First-principles data

Q: What does r2SCAN meta-GGA give for BaYb2As2 [P-3m1]?
A: The enthalpy of formation is -1.37 eV/atom.

Task: estimate the r²SCAN+U+rVV10 result for AlMoI2Br4 [Pmc21].
Answer: volume 33.6 A^3/atom

Q: What does r²SCAN+U give for NiFe2TiO6 [R3]?
A: The volume is 10.1 A^3/atom.

Task: estimate the r2SCAN meta-GGA result for BaAgP7 [P21].
Answer: volume 25.7 A^3/atom